DFT results

| crystal | system | method | remark | binding energy of 2 H atoms relative to separate interstitials 5.0 Å into amorphous InGaZnO4 (positive if bound), Fermi level at the amorphous InGaZnO4 valence-band edge [eV] |
|---|---|---|---|---|
| vacant O site with 2 additional H near the a-SiO2/a-InGaZnO4 interface (model #2) | 6.6 Å into the amorphous InGaZnO4 from interface 1 | DFT (r2SCAN) | one site in one model; a nearby site is lower; a lower state of another sort isn't counted; a lower structure may be missing; the passivant doesn't stay bonded at the defect; includes a wider rearrangement of the stack; an unsure charge correction; not checked against measurements | 3.15 |